DFT results

formula, space group, system, theory, N(E) within ~0.4 eV of E_F [states/eV per atom]
Co₄Al₄GaGe, P-3m1, 1/1 superlattice, DFT (PBEsol), 0.698
MgZnSi, P4₂/mmc, 1/1 superlattice, WC, 0.195